r2SCAN+rVV10 gives Rb3MgPa3S8 in R-3m an electron occupation of the 4p subshell per rubidium atom of 6.0, an E$_{F}$-referenced center of mass of the occupied Rb 4p partial DOS of -12.51 eV, an electron occupation of the 6d subshell per protactinium atom of 2.4, an electron occupation of the 5f subshell per protactinium atom of 1.8, an E$_{F}$-referenced center of mass of the occupied Pa 5f partial DOS of -1.32 eV and an electron occupation of the 3p subshell per sulfur atom of 4.7.
r2SCAN+rVV10 predicts that La3Ag3Sb4 in I-43d has an electron occupation of the 5s subshell per antimony atom of 1.6, an occupied Sb 5s band center relative to the valence band maximum of -8.99 eV, an electron occupation of the 5p subshell per antimony atom of 3.8 and an occupied Sb 5p band center relative to the valence band maximum of -2.06 eV.
HSE06 predicts that AgGaTeSe in Cc, no. 9 has a computed min. direct gap of 1.29 eV, a computed band gap with SOC of 1.17 eV and a computed min. direct gap (incl. SOC) of 1.17 eV.
r2SCAN predicts that K$_{2}$Cu$_{2}$ThS$_{4}$ in C2/m, no. 12 has a hydrostatic pressure coefficient of the energy gap of -41.8 meV/GPa, a computed V(dE_g/dV) of 1.70 eV, a computed direct-gap volume deformation potential a$_{V}$ of 1.70 eV and a bulk modulus (K) of 40.7 GPa.
HSE06 predicts that C$_{16}$H$_{8}$F$_{6}$O$_{6}$S$_{2}$ in P$\bar{1}$, no. 2 has a computed min. direct gap of 2.53 eV and a computed band gap with SOC of 2.53 eV.
r2SCAN gives SrNiPdZn in R3m a V$_{zz}$ at the Sr nucleus of -8.74 ×10²¹ V/m², a η$_{Q}$(Sr) of 0.00, a Sr quadrupolar coupling magnitude of 64.5 MHz, a highest nuclear quadrupole resonance frequency of strontium of 10.7 MHz, a V$_{zz}$ at the Ni nucleus of 3.10 ×10²¹ V/m² and a η$_{Q}$(Ni) of 0.00.
r2SCAN predicts that BaIrO$_{4}$ in P$\bar{1}$, no. 2 has a largest sphere-integrated spin magnetic moment of 0.32 Bohr magnetons.
r2SCAN predicts that TiMn2Pt8 in C2/m has a largest sphere-integrated spin magnetic moment of 4.00 Bohr magnetons.
r2SCAN predicts that Y$_{3}$PdIn$_{3}$Si$_{2}$ in P$\bar{6}$2m, no. 189 has an ε$_{2}$ at 0.5 eV excluding the intraband (Drude) term of 31, an ε$_{2}$ at 0.75 eV excluding the intraband (Drude) term of 12, an ε$_{2}$ at 1 eV excluding the intraband (Drude) term of 19, an ε$_{2}$ at 1.25 eV excluding the intraband (Drude) term of 23, an ε$_{2}$ at 1.5 eV excluding the intraband (Drude) term of 25 and an ε$_{2}$ at 2 eV excluding the intraband (Drude) term of 22.
r2SCAN gives Y$_{2}$Zr$_{4}$Ga$_{3}$N$_{3}$ in C2/c, no. 15 a partial DOS of Y 4d states at E$_{F}$ per eV and Y atom of 0.46, a partial DOS of Zr 4d states at E$_{F}$ per eV and Zr atom of 0.53, a partial DOS of Ga 4s states at E$_{F}$ per eV and Ga atom of 0.052, a partial DOS of Ga 4p states at E$_{F}$ per eV and Ga atom of 0.21 and a partial DOS of N 2p states at E$_{F}$ per eV and N atom of 0.073.
r2SCAN gives ZrCo$_{4}$Cu in F$\bar{4}$3m, no. 216 an average volume per atom of 12.7 Å^3/atom.
r2SCAN gives Y$_{2}$NiCu in Amm2, no. 38 a modulus of rigidity (G) of 23.9 GPa, a Young modulus of 64.8 GPa, a Poisson's ratio ν of 0.36, a density of 6.00 g cm⁻³, a bulk modulus (K) of 75.4 GPa and a universal anisotropy of 0.33.
r2SCAN gives CaMg$_{2}$Zn in P4/nmm, no. 129 a formation enthalpy of -0.14 eV/atom.
r2SCAN+rVV10 gives AgMgInSe$_{3}$ in Cm, no. 8 an electron effective mass m* of 0.14 mₑ.
r2SCAN gives Os$_{3}$AlSi$_{2}$ in P4/mmm, no. 123 a partial DOS of Os 5d states at E$_{F}$ per eV and Os atom of 0.54, a partial DOS of Al 3p states at E$_{F}$ per eV and Al atom of 0.094 and a partial DOS of Si 3p states at E$_{F}$ per eV and Si atom of 0.082.
r2SCAN gives Ti$_{2}$W in P2$_{1}$/m, no. 11 a net magnetization of 0.16 μ_B/atom.